Simulation summary

We ran r2SCAN meta-GGA on C_Sb at the Sb core of the 90° Shockley partial dislocation in gallium antimonide GaSb in F-43m, cubic (Burgers vector 1/6⟨112⟩, line along ⟨110⟩, glide plane (111), core structure: glide set, with the double-period reconstruction, one defect per 17.3 Å of line) and found that its nearest-neighbour distance of C in the bulk, charge state -1 is 2.07 Å and its Löwdin atomic charge on C in the bulk (q = -1) is -0.71 e.